First-principles data

Task: estimate the r²SCAN result for Cu3Sc2Si [No. 194].
Answer: ΔH_f -0.46 eV/atom

Task: estimate the HSE06 result for Ta2ZrO7 [No. 205].
Answer: calculated smallest direct gap 5.61 eV, density 4.75 g/cc and energy above the convex hull of competing phases 80 meV per atom

Q: What does r2SCAN with the gap of HSE06, with independent particles give for GaSbO4 [Cmmm]?
A: The film extinction coefficient at 193 nm is 0.32 and the refractive index n of the film at 193 nm is 2.15.

Q: What does r²SCAN give for Al3CuEr3Si2 [No. 189]?
A: The clean-limit λ_L (r2SCAN, SOC-corrected where applicable) is 64 nm, the clean-limit coherence length (r2SCAN, with any SOC correction) is 1755 nm, the electron–phonon coupling constant times mean square phonon energy (r2SCAN, including any spin–orbit correction) is 264 meV² and the logarithmic average phonon frequency ω_log in r2SCAN, including any spin-orbit correction is 20.4 meV.